DFT results

- YTaO4 (Pmn21): PBEsol (remark: doubtful) hole conductivity effective mass (directional harmonic mean) 4.705 m_0
- Zn3Al2S6 (R3): PBEsol hole conductivity effective mass (directional harmonic mean) 1.106 m_0
- Al2AsSb (P3m1): r2SCAN hole conductivity effective mass (directional harmonic mean) 0.286 m_0
- Ge4SSe3 (Pm), at 4 GPa: LDA (remark: doubtful: the gap is so narrow that the bands may be inverted) hole conductivity effective mass (directional harmonic mean) 0.378 m_0
- Cd3ZnSe4 (Pm), +2.4% uniaxial strain along [100], other dimensions held: PBEsol hole conductivity effective mass (directional harmonic mean) 0.170 m_0, energy difference ΔE with respect to the unstrained lattice 3.798 meV per atom, longitudinal stress in uniaxial tension (+) or compression (−) 2.130 GPa
- SnGeSi2O8 (Pmmm), +1.5% uniaxial strain along [010]: AM05 hole conductivity effective mass (directional harmonic mean) 1.350 m_0
- Si2GeO6 (C222): BLYP (remark: doubtful) hole conductivity effective mass (directional harmonic mean) 3.040 m_0
- orthorhombic ZnGeN2 (Pna21), +4.5% biaxial strain in the (001) plane: PBEsol hole conductivity effective mass (directional harmonic mean) 0.358 m_0, energy difference ΔE with respect to the unstrained lattice 50.09 meV per atom, ⟨σ∥⟩ (tension positive) 14.86 GPa
- K2NaAlF6 (Fm-3m): r2SCAN (remark: doubtful) hole conductivity effective mass (directional harmonic mean) 3.661 m_0
- Ge2SeTe (Pmn21), +2.25% shear strain between [001] and [010]: r2SCAN+rVV10 hole conductivity effective mass (directional harmonic mean) 0.204 m_0, energy difference ΔE with respect to the unstrained lattice 0.556 meV per atom, stress in shear 0.287 GPa
- Sc3BN4 (Pm): PBEsol hole conductivity effective mass (directional harmonic mean) 0.938 m_0
- YScInN3 (Cm): r2SCAN hole conductivity effective mass (directional harmonic mean) 0.483 m_0
- GeTiO3 (P4mm): PBEsol hole conductivity effective mass (directional harmonic mean) 0.608 m_0
- La3Si2N3O4 (Immm), +2.25% biaxial strain in the (001) plane: revTPSS hole conductivity effective mass (directional harmonic mean) 2.043 m_0
- Al2InGaO6 (R3): PBEsol (remark: doubtful) hole conductivity effective mass (directional harmonic mean) 1.852 m_0
- La2ScInO6 (P21/c), +2.4% biaxial strain in the (001) plane: r2SCAN+SOC hole conductivity effective mass (directional harmonic mean) 1.302 m_0
- Li8GeO6 (P63cm), -0.5% uniaxial strain along [1-100]: PBEsol hole conductivity effective mass (directional harmonic mean) 2.206 m_0, energy difference ΔE with respect to the unstrained lattice 0.093 meV per atom, longitudinal stress in uniaxial tension (+) or compression (−) -0.619 GPa
- ScAlN2 (R-3m), +3% uniaxial strain along [11-20]: rSCAN hole conductivity effective mass (directional harmonic mean) 0.472 m_0, energy difference ΔE with respect to the unstrained lattice 10.20 meV per atom, longitudinal stress in uniaxial tension (+) or compression (−) 11.01 GPa
- CdMnSe2 (Cm): LDA (remark: doubtful) hole conductivity effective mass (directional harmonic mean) 0.988 m_0
- CdSnO3 (C2/m): PBEsol (remark: doubtful) hole conductivity effective mass (directional harmonic mean) 1.268 m_0
- GeSi3O8 (C2/m), -1.5% biaxial strain in the (100) plane: PBE hole conductivity effective mass (directional harmonic mean) 1.354 m_0, ⟨σ∥⟩ (tension positive) -7.829 GPa
- In2GaN3 (Cm), -1.5% biaxial strain in the (010) plane: PBEsol (remark: doubtful: the gap is so narrow that the bands may be inverted) hole conductivity effective mass (directional harmonic mean) 0.123 m_0
- NaAuClI (Pmm2): PBE+D3(BJ) hole conductivity effective mass (directional harmonic mean) 1.111 m_0
- Cs3BrI2 (P4/mmm), +0.5% biaxial strain in the (001) plane: PBEsol hole conductivity effective mass (directional harmonic mean) 1.047 m_0, energy difference ΔE with respect to the unstrained lattice 0.173 meV per atom, ⟨σ∥⟩ (tension positive) 0.147 GPa